Simulation summary

an O vacancy holding one H in amorphous Ga-Sn-Zn oxide (Ga:Sn:Zn = 1:2:4), mean over sites | DD-PBE0 (remark: a learned potential made the glass; not checked against measurements; leaves out levels buried in the valence band, so may be too shallow; some of its traps are shallow in r2SCAN, and may ionise in a larger cell) | occupied defect-state KS energy minus CBM energy, charge -1 -2.00 eV
interstitial H in amorphous In-Ga-Sn oxide (In:Ga:Sn = 1:1:1), mean over sites | HSE06 (relaxed in HSE06) (remark: a learned potential made the glass; not checked against measurements; leaves out levels buried in the valence band, so may be too shallow; some of its traps are shallow in r2SCAN, and may ionise in a larger cell) | KS defect level (filled) relative to CBM, q = -1, hydroxyl configuration beside two trapped electrons -1.04 eV